DFT results

According to HSE06, RbTi2O2F5 (#25) has a calculated E_g of 5.2 eV. At the HSE06 level, Rb3Nb3O6(BO3)2 (#157) shows a calculated E_g of 4.1 eV.